Simulation summary

At the B2GP-PLYP-D3(BJ)//ωB97X-D3(BJ) level, the gas-phase dissociation TiOI2 → TiI2 + O (remark: not checked against measurements) shows a bond dissociation energy D_0 of 6.86 eV.
According to rev-vdW-DF2, the reaction SiCl* → Cl* + Si* on Mo/Si-terminated tetragonal MoSi2(110) (remark: not checked against measurements) has a reaction energy relative to isolated adsorbed species, without coadsorbate interactions of -0.42 eV.
According to PBE0-D3(BJ)/SMD//B3LYP-D4, OH⁻ attack on a Si(NH2)3-N(CH3)2 cluster representing SiCN with Si–N bond rupture in aqueous medium (with 3 extra explicit water molecules and 1 M etchant, via an associative route) (remark: this method missed its lab check; in ωB97M-V/SMD it lies below a neighboring minimum, so is no barrier from that side) has a Gibbs energy ΔG of transition state 2 (transfer of hydrogen) relative to the infinitely separated reactants at 25 °C of 39.0 kJ mol⁻¹.
At the r2SCAN+rVV10 level, wurtzite ZnO with Be on 41.7% of the cation sites (stress-free, one quasi-random Zn28Be20O48 cell) (remark: not checked against measurements) shows a thickness-mode electromechanical coupling coefficient kt² of 3.1 %.
According to HSE06 at r2SCAN's lattice, the Si-Ti pair (Si_N–Ti_Si) in beta-N4Si3 (charge +3, Cs symmetry, local vibrational mode: the highest of 4, mainly a stretch of N-Si) (remark: may lie within the host's longitudinal optical band) has a harmonic vibrational wavenumber of 1143 cm⁻¹.
According to r2SCAN+rVV10, the reaction Si-N + CH3OH → Si-OCH3 + H-N of one molecule with one Si-N bond in amorphous SiN:H containing 20 at.% hydrogen (modeled as Si44N62H26) (reaction at one typical 1.76 Å bond, where the attacked Si has 4 N ligands and the departing N binds 1 H and 2 Si at 103° and 121° to that bond) (remark: the glass is a bond-switching model; other bonds change too) has a ZPVE contribution to the reactant-complex energy (w.r.t. the infinitely separated molecule and glass) of 0.10 eV.
At the optB88-vdW//rev-vdW-DF2 level, chain-C6(ad) → CCCC(ad) + C2(ad) on the Si termination of Mo3Si(110) (chain-C6: a chain of bare carbon atoms) (remark: the same calculation in rev-vdW-DF2 missed its lab check) shows an E_TS − E_IS, with the adsorbed reactant as initial state of 1.06 eV.
At the r2SCAN on r2SCAN+rVV10 geometries level, an N atom (bonded to 2 C and Al) of intact adsorbed Al(NMe2)3 on a-SiO2 (4.1 OH/nm²) (adsorbate coverage of 0.69 per nm²) (remark: one small patch, and a learned potential made the glass; the surface is metastable, as it has a lower form; at best metastable, as a reacted form is lower) shows a ground-state QTAIM charge of N of -1.54 e, a final-state partial charge on N from Bader analysis, including the charge of the core hole of -1.30 e and a Bader electrons gained by the adsorbate upon core-hole creation (overestimates the charge transfer) of 0.09.
At the one-shot HSE06 on r2SCAN+rVV10 orbitals and geometries level, a t-HfO2 (112) slab in vacuum (P42/nmc, 8 cation layers) (indexed with a = 3.6 Å, b = 3.6 Å, c = 5.2 Å, 1 × (O → 2 Cl) per 36 Å² surface cell on each side) (remark: not checked against measurements; it may have no barrier to the lower form; only metastable; the k-mesh can miss a band edge) shows a mean IE of the two faces of 9.06 eV, a mean electron affinity of the two faces of 3.83 eV and a computed band gap (counting any surface states) of 5.24 eV.
At the ωB97M(2)//PBE0-D3(BJ) level, the gas-phase reaction Si(tBu)Cl3 → SiCl3 + tBu shows a reaction enthalpy for bond cleavage at 298 K of 370.2 kJ mol⁻¹.
At the r2SCAN+rVV10 level, the reaction H(surface) + 1/2 F2(g) → F(surface) + 1/2 H2(g) on Si(100)-(2×1), with one H on each dimer atom, after replacing 0.8 H per nm² by F (1.18 nm² cell) (remark: this method missed its lab check on metals) shows a mean energy change of the reaction on going from zero to this coverage of -3.84 eV.
At the DFT-HSE06 level, the Al-vacancy pair (Al_Ga–V_Ga) in cubic GaP (at the global minimum of its migration energy profile) (remark: a rival form or path lies close; not checked against measurements) shows a defect relaxation volume in charge state -3 at E_F = E_VBM of -11.5 Å3 and a relaxation volume for q = -3, E_F at the CBM of -1.9 Å3.
At the CCSD(T)//ωB97X-D3(BJ) level, gas-phase WBr5 fragmenting into WBr4 and atomic bromine (remark: not checked against measurements) shows a bond dissociation energy D_0 of 2.00 eV.
According to DFT-r2SCAN, the B-Ti pair (B_Mg–Ti_Mg) in rocksalt MgO (charge +2, C1 but nearly Cs symmetry, local vibrational mode: the 3rd highest of 4, mostly of atoms other than the defect's B) has a KE(O)/KE(mode) for O at 1.41 Å from defect B (maximum over 3 such atoms) of 0.32, a KE(O)/KE(mode) for O at 1.41 Å from defect B (2nd highest ratio of 3 such atoms) of 0.31, a fractional contribution to the mode's kinetic energy from the 3rd largest contributor of 3 oxygen atoms 1.41 Å from the defect's boron of 0.31 and a proportion of the vibrational mode's kinetic energy localised on the boron of the defect of 0.04.
According to harmonic transition-state theory on rev-vdW-DF2, the step Cu(CH3N(CH3)CH2C(CH3)O)* → Cu* + CH3N(CH3)CH2C(CH3)O* on the Al-terminated θ-CuAl2(001) surface (remark: this method missed its lab check on barriers; the saddle has no imaginary mode on a rigid slab) has a log10 of the forward rate constant in s⁻¹ at 200 °C of 8.9, a log10 of the forward rate constant in s⁻¹ at 300 °C of 9.6 and a log10 of the forward rate constant in s⁻¹ at 400 °C of 10.0.
According to r2SCAN+rVV10, a polar o-phase (Pca21) Hf0.5Zr0.5O2 (101) film with 8 layers of metal ions and vacuum on both sides (polar c axis, alternating Hf and Zr planes, under +3% biaxial strain, clean surfaces) (remark: not checked against measurements; it may have no barrier to the lower form; only metastable; the k-mesh can miss a band edge) has an IE (positive polar face) of 5.30 eV, an ionization potential (IP) of the negative polar face of 6.37 eV, a χ (P⁺ surface) of 1.85 eV, an electron affinity of the negative polar surface of 2.93 eV and a computed band gap (counting any surface states) of 3.44 eV.